Within r2SCAN+D3(BJ)-ATM, BrF4Li (I-4, tetragonal) is found to have an orientationally averaged electronic relative permittivity εr,∞ of 2.331, a directionally averaged long-wavelength refractive index of 1.527 and a double refraction (ne − no) of -0.273.